## Y4AsP2Se in P2/m, monoclinic
HSE06 results
calculated E_gap: 0.00 eV

## TaTi5Rh2 in P-4m2, tetragonal
MACE-MPA-0 (machine-learned potential) results
second-order elastic constant C44: 30.05 GPa
Poisson's ratio (Hill): 0.428
longitudinal sound speed in the polycrystalline material: 4.639 km/s
polycrystalline shear wave velocity: 1.645 km/s
Debye characteristic temperature from elastic data: 221.8 K

## In3Al5P6Sb2 in R3m, rhombohedral
PBEsol results
volume: 24.2 Å^3/atom

## Ti2VCN2 in Imm2, orthorhombic
PET-OMAD-S (machine-learned potential) results
bulk modulus B_0: 273 GPa

## In3P2As in P6_3mc, hexagonal
RS-DDH results
calculated E_gap: 0.84 eV

## BaHBrCl in Pm
DD-r²SCANH results
calculated E_gap: 7.87 eV

## Sr3Ag2Cu2P4 in P-3m1, trigonal
PBEsol results
remark: without LO-TO splitting
top zone-centre optical mode: 324 cm^-1

## NbIr in Cmmm, orthorhombic
HSE06 results
remark: without LO-TO splitting
top zone-centre optical mode: 232 cm^-1

## WSi2C3 in Imm2, orthorhombic
rSCAN results
calculated E_gap: 0.00 eV

## TlSnCl3 in R-3, rhombohedral
MVS results
average electron effective mass: 1.12 m0

## Mg2ZnTe3 in Cc, monoclinic
PBEsol results
calculated E_gap: 1.92 eV

## AgZr in P-3m1, trigonal
PBEsol results
room-temperature resistivity: 50.4 uOhm cm

## Mo2NiGa in F-43m, cubic
r²SCAN results
remark: without LO-TO splitting
top zone-centre optical mode: 235 cm^-1

## Al2S3 in Cc, monoclinic
WC results
formation enthalpy: -1.08 eV/atom
expt.: Al2S3 (P61): formation enthalpy -724 kJ/mol (single crystal, 298 K)

## ordered Si0.5Sn0.5 in P3m1, trigonal
revTPSS results
volume: 27.1 Å^3/atom

## cubic InP in F-43m, cubic
PET-OMat-S (machine-learned potential) results
mean κ_lat (T = 300 K): 64.35 W/m-K
mean phonon thermal conductivity κ_ph at 300 K, excluding phonon-isotope scattering: 64.96 W/m-K
expt.: thermal conductivity 0.68 W/(cm K) (300 K, n-type)

## KMgCuSe2 in P2/c, monoclinic
r²SCAN+SOC results
reciprocal of the direction-averaged inverse hole effective mass: 1.295 m0

## B3As2Sb in Imm2, orthorhombic, uniaxial strain ∥ [010]: +1.5%
PBEsol results
longest center-to-vertex distance in the B coordination polyhedron: 2.275 Å
average strain perpendicular to the loading direction: -0.226 %

## K2NiF4-type Rb2MgF4, uniaxial strain ∥ [100]: +3%
r²SCAN+D3(BJ) results
energy relative to the unstrained structure: 2.982 meV atom⁻¹
applied uniaxial stress (σ > 0 for tension): 2.182 GPa

## NaTlCdS2 in C2/m, monoclinic
HSE06 results
calculated E_gap: 1.92 eV

## Mg2RuGa3 in R-3m, rhombohedral, ε_biax = -3% in the (0001) plane, all other strains zero
MS-PBEl results
D(E) averaged from about 0.2 eV below to about 0.2 eV above E_F: 0.343 states/eV per atom
energy relative to the unstrained structure: 25.98 meV atom⁻¹
direction-averaged in-plane stress σ_ip (positive for tension): -8.943 GPa

## MgPd5 in Cmmm, orthorhombic, under an applied pressure of 1.5 GPa
PET-OMat-S (machine-learned potential) results
remark: without LO-TO splitting
top zone-centre optical mode: 255 cm^-1

## La2NiGa in P4/mmm, tetragonal
r²SCAN results
formation enthalpy: -0.37 eV/atom

## Ta4CoSi in I422, tetragonal
PET-OMat-S (machine-learned potential) results
formation enthalpy: -0.41 eV/atom

## AgZnVO4 in I-4, tetragonal, (100) biaxial strain, ε = +0.8%
r²SCAN+rVV10 results
energy relative to the unstrained structure: 0.366 meV atom⁻¹
direction-averaged in-plane stress σ_ip (positive for tension): 0.489 GPa

## HfPt2Ni in I4/mmm, tetragonal
HSE06 results
D(E) averaged from about 0.2 eV below to about 0.2 eV above E_F: 0.301 states/eV per atom
average Fermi velocity: 6.119 10⁵ m/s

## Ta3CN2 in Amm2, orthorhombic
HSE06 results
volume: 11.5 Å^3/atom

## LaCoSi2 in Cmcm, orthorhombic
PBEsol results
volume: 17.4 Å^3/atom

## ZnRhF6 in R-3, rhombohedral, (0001) biaxial strain, ε = +1.6%
HSE06 results
maximum local spin moment: 0.796 μ_B

## Hf4Nb4InGa in Cmmm, orthorhombic
r²SCAN results
remark: without LO-TO splitting
top zone-centre optical mode: 224 cm^-1

## Li2InAlS2Se2 in P1, triclinic
rev-vdW-DF2 results
volume: 23.1 Å^3/atom

## Na4LiInO4 in C2
HSE06 results
volume: 14.4 Å^3/atom